Simulation summary

At the DFT (r2SCAN) level, PdCoSr (P2$_1$/m, no. 11) (remark: the magnetic order is undecided) shows a magnetic moment of 0.6 μB/atom.
According to DFT (r2SCAN), Fe3As (P63/mmc) has a ΔE$_f$ of 0.0 eV/atom.
According to DFT (PBEsol), a (10-11) slab of Sn$_2$InV$_9$ (P-3c1, no. 165) has a γ$_{surf}$ of 2.0 J/m².
At the DFT (r2SCAN) level, LuVGe (I4/mmm) shows a ΔE$_f$ of -0.7 eV/atom.
According to DFT (r2SCAN), AlIn$_4$N$_5$ (P2$_1$, no. 4) has a crystallographic density D$_x$ of 6.43 g/cc, an energy relative to competing phases of 16 meV per atom and a crystal binding energy relative to isolated atoms of 4.10 eV/atom.
At the hybrid DFT (HSE06) level, C5N4 (R3c) shows a calculated energy band gap of 7.4 eV.
According to DFT (r2SCAN), ZnO (P6$_3$/mmc, no. 194) has a crystallographic density D$_x$ of 6.87 g/cc, an energy relative to competing phases of 196 meV per atom and a crystal binding energy relative to isolated atoms of 3.60 eV/atom. In the lab, ZnO (wurtzite, P63mc) shows a cohesive energy of 3.76 eV per atom. In the lab, ZnO (zincite, P63mc) shows a density of 5.606 g/cm³.
At the r2SCAN+rVV10 level, BaKSbO$_4$ (P4/nmm, no. 129) shows a ΔE$_f$ of -2.2 eV/atom.
At the r2SCAN+U level, ReMo$_2$O$_8$ (C2/m, no. 12) shows a bulk modulus B$_0$ of 41 GPa.
At the r2SCAN+rVV10 level, TiGa$_2$S$_5$ (Pmma, no. 51) (NSP calculation) shows a crystallographic density D$_x$ of 3.25 g/cc and a crystal binding energy relative to isolated atoms of 4.29 eV/atom.
At the DFT (r2SCAN) level, Al$_5$In$_4$Be$_4$LiSi$_6$N$_{20}$ (Pc, no. 7) shows an ε$_{elec}$ from r2SCAN of 4.68.
According to DFT (r2SCAN), BeAlBON2 (R3m) has a magnetic moment of 0.0 μB/atom.
According to DFT (r2SCAN), the (100) surface of Ti4Cr2Ge5 (Ibam) has a γ$_{surf}$ of 1.5 J/m².
According to DFT (r2SCAN), a (001) slab of NbAg$_2$SbO$_6$ (C2/m, no. 12) has a γ$_{surf}$ of 0.6 J/m².
According to DFT (PBEsol), the (311) surface of FeCoB (Fmmm) has a γ$_{surf}$ of 3.0 J/m².
According to DFT (r2SCAN), NiGe$_6$ (P-3m1, no. 164) has a ΔE$_f$ of 0.0 eV/atom.
According to DFT (r2SCAN), YBeGaO4 (P21/m) (no spin) has an average volume per atom of 10 Å³/atom.
According to r2SCAN+rVV10, MoSn$_2$O$_7$ (Ibam, no. 72) has a crystallographic density D$_x$ of 5.14 g/cc, an energy relative to competing phases of 149 meV per atom and a crystal binding energy relative to isolated atoms of 5.15 eV/atom.
According to DFT (r2SCAN), Rh$_9$Zr$_2$Sc$_5$Y$_4$B$_{16}$ (P6/mmm, no. 191) has a ΔE$_f$ of -0.9 eV/atom.
According to DFT (r2SCAN), PdRuMoO6 (P42nm) has a largest local moment of 0.81 Bohr magnetons, a magnetic polarization J of 0.00 T and a magnitude of the spin polarisation of the Fermi-level density of states of 90 %.
According to DFT (r2SCAN), a (01-15) slab of Mn$_3$VTiZr (R3m, no. 160) has a γ$_{surf}$ of 2.1 J/m².
According to DFT (r2SCAN), a (210) slab of RhCo$_2$ (Pnma, no. 62) has a γ$_{surf}$ of 2.4 J/m².
At the DFT (r2SCAN) level, Nb$_{20}$Mn$_2$O$_{17}$ (I4/mmm, no. 139) shows a crystallographic density D$_x$ of 7.25 g/cc, an energy relative to competing phases of 45 meV per atom, a crystal binding energy relative to isolated atoms of 6.59 eV/atom and a D(E$_F$) of 0.44 per eV per atom.
At the DFT (r2SCAN) level, SiB$_2$O$_5$ (Pbam, no. 55) shows an average volume per atom of 8 Å³/atom.